Calculations on the neutral In<sub>Sb</sub> defect (site 2 of 2) in ordered InP<sub>0.5</sub>Sb<sub>0.5</sub> in No. 156 (32-site supercell) with DFT-r2SCAN yield a mean outward shift of the defect site's first shell of neighbours of -0.031 Å and a largest shift of a host atom of 0.121 Å.
With HSE06@PBE, we obtain for a sheet of ordered InTe<sub>0.5</sub>S<sub>0.5</sub> (remark: doubtful) an electron affinity of 3.96 eV.
Calculations on a (10-10)-oriented surface of ordered CsMg<sub>0.5</sub>Cd<sub>0.5</sub>Br<sub>3</sub> in No. 164 (6.6 Å thick) with PET-OMat-S (machine-learned potential) yield a surface energy of 0.06 J/m².
Calculations on a (11-20)-oriented surface of ordered LiTa<sub>0.5</sub>Nb<sub>0.5</sub>O<sub>3</sub> in No. 148 (5.2 Å thick) with DFT-PBE yield an ionization potential of 6.64 eV.
With PBE+D3(BJ), we obtain for a sheet of ordered W<sub>0.25</sub>Mo<sub>0.75</sub>S<sub>2</sub> in No. 6 (1-layer slab) an ionization potential of 5.84 eV.
With PET-OMAD-S (machine-learned potential), we obtain for ordered Hf<sub>0.75</sub>Zr<sub>0.25</sub>SiSe<sub>0.5</sub>S<sub>0.5</sub> in No. 107 an energy of formation of -1.19 eV per atom.
Calculations on a (100)-oriented surface of FeNi<sub>3</sub> in No. 139 (7.0 Å thick) with MACE-MPA-0 (machine-learned potential) yield a surface energy of 2.63 J/m².
With DFT-HSE06, we obtain for a (11-20)-oriented surface of VNb<sub>3</sub>C<sub>2</sub> in No. 156 (7.7 Å thick) a work function of 3.33 eV.
With DFT-PBEsol, we obtain for a (110)-oriented surface of NiPtFeMn in No. 99 (9.5 Å thick) a mean distance to the nearest neighbour of 2.467 Å, a distance between the film's outermost nuclei of 7.972 Å and a shortest distance between two atoms of 2.356 Å.
With AM05, we obtain for Hf<sub>4</sub>PbSnBa<sub>2</sub>O<sub>12</sub> in No. 25 a mean electron mass of 1.09 electron masses.
Calculations on Ni<sub>3</sub>Co in No. 139 with PET-OMat-S (machine-learned potential) (remark: without LO-TO splitting) yield a top optical phonon of 275 cm⁻¹.
Calculations on WGeSi in No. 65 with vdW-DF2 yield a density of states within about 0.2 eV of the Fermi level of 0.209 states/eV per atom.
With DFT-PBE, we obtain for a (010)-oriented surface of ordered ZnS<sub>0.5</sub>Se<sub>0.5</sub> in No. 26 (20.5 Å thick) an electron affinity of 4.12 eV.
With DFT-PBEsol, we obtain for YLu<sub>2</sub>LaO<sub>6</sub> in No. 6 a mean electron mass of 0.60 electron masses.
With DFT-r2SCAN, we obtain for a neutral O vacancy (4-fold site) in HfO2 in Pca21 (24-atom cell) a mean outward shift of the defect site's first shell of neighbours of -0.009 Å and a largest shift of a host atom of 0.069 Å.
Calculations on NiP<sub>2</sub>O<sub>6</sub> in No. 162 with DFT-r2SCAN (remark: not the ground state) yield a largest spin moment on one atom of 1.732 μB.
With MACE-MPA-0 (machine-learned potential), we obtain for HfGe<sub>3</sub>Si<sub>4</sub>O<sub>16</sub> in No. 1 a bulk modulus of 27 GPa.
With DFT-PBEsol, we obtain for ordered CdS<sub>0.5</sub>Te<sub>0.25</sub>Se<sub>0.25</sub> in No. 6 a mean distance from Cd to its 4 nearest neighbours of 2.629 Å.
With mBJ, we obtain for GaSc<sub>2</sub>Y<sub>3</sub>N<sub>6</sub> in No. 10 a calculated band gap of 1.35 eV.
Calculations on a sheet of ordered In<sub>0.5</sub>Ga<sub>0.5</sub>Se in No. 156 (thickness of 2 layers) with PBEsol+D3 yield a calculated band gap of 0.99 eV.
Calculations on a sheet of NbWTe4 in Cm (1 monolayer) with PBE+D3(BJ) yield a mean distance to the nearest neighbour of 2.739 Å, a height between the outermost atoms of 3.855 Å, a lattice constant a of 3.537 Å and a lattice constant b of 6.135 Å.
With PBE+D3(BJ), we obtain for the neutral Va<sub>Se</sub> defect (site 4 of 4) in ReMoS<sub>2</sub>Se<sub>2</sub> in No. 1 (24-site supercell) (remark: doubtful: the cells may differ in a second way, such as a distortion that only some of them made, so their differences needn't come from the stated change) a mean outward shift of the defect site's first shell of neighbours of -0.074 Å and a largest shift of a host atom of 0.288 Å.
Calculations on a (010)-oriented surface of ordered Hf<sub>0.5</sub>Ti<sub>0.5</sub>Si in No. 11 (5.5 Å thick) with DFT-PBE yield a work function of 4.04 eV.
Calculations on a (11-20)-oriented surface of ordered Ge<sub>0.5</sub>Sn<sub>0.5</sub>S<sub>0.5</sub>Se<sub>0.5</sub> in No. 160 (6.0 Å thick) with DFT-r2SCAN yield an electron affinity of 4.16 eV.
With DFT-HSE06, we obtain for a (110)-oriented surface of zinc blende AlP (3.9 Å thick) an electron affinity of 3.51 eV.
With DFT-PBE, we obtain for the neutral Va<sub>W</sub> defect (site 1 of 4) in MoW<sub>2</sub>N<sub>3</sub> in No. 156 (48-site supercell) a density of states within about 0.4 eV of the Fermi level of 0.620 states/eV per atom.
With DFT-PBE, we obtain for In<sub>4</sub>CuMn in No. 97 (remark: not the ground state) a net moment of 0.41 μB per atom.
With MACE-MPA-0+D3(BJ) (machine-learned potential), we obtain for La<sub>2</sub>SeO<sub>6</sub> in No. 15 a volume of 14.3 Å³ per atom.
With DFT-r2SCAN, we obtain for copper replacing cadmium in alpha-cadmium sulfate (1 of 4 replaced) a net spin moment of the cell of 1 μB and a largest spin moment on one atom of 0.703 μB.
Calculations on ordered MgSn<sub>0.5</sub>Si<sub>0.25</sub>Ge<sub>0.25</sub>N<sub>2</sub> in No. 1 with DFT-PBEsol (remark: doubtful) yield a hole mass (harmonic mean over directions) of 0.583 m_e.
Calculations on a (110)-oriented surface of Al<sub>2</sub>CuAg in No. 99 (9.9 Å thick) with WC (remark: doubtful: it includes the strain energy of another functional's geometry) yield a surface energy of 1.21 J/m².
Calculations on a (100)-oriented surface of NbGaO<sub>4</sub> in No. 12 (17.9 Å thick) with HSE06@PBE yield an electron affinity of 3.57 eV.